Calculated properties

With PET-OMat-S (machine-learned potential), we obtain for ordered In₀.₈Al₀.₂P₀.₂As₀.₈ (R3m) (under uniaxial strain of -1% in the [112̄0] direction) (remark: without LO-TO splitting) a highest zone-center phonon of 342 cm⁻¹.